DFT results

| formula | symmetry | case | method | remark | highest zone-center phonon [cm⁻¹] |
|---|---|---|---|---|---|
| NaCl-type stannous sulfide | - | - | PET-OMAD-S (machine-learned potential) | without LO-TO splitting | 45 |
| HfTaN2 | #187 | - | PBEsol | without LO-TO splitting | 606 |
| Cd2STe | P3m1 | - | MACE-MPA-0 (machine-learned potential) | without LO-TO splitting | 227 |
| Al3BAs4 | #215 | - | PBE | without LO-TO splitting | 511 |
| TiGeO4 | #216 | at 1.5 GPa | PBEsol | without LO-TO splitting | 1057 |
| GaB2As2Sb | #156 | - | LDA | without LO-TO splitting | 644 |
| Fe5Co2Pd2Ni | Amm2 | - | MACE-MPA-0 (machine-learned potential) | without LO-TO splitting | 272 |
| titanium disulphide | #164 | biaxial ε∥ = +0.5%, (0001) plane | GFN1-xTB (tight binding) | doubtful: it relaxed to a cell whose proportions differ from the given one's by over 8%; without LO-TO splitting | 310 |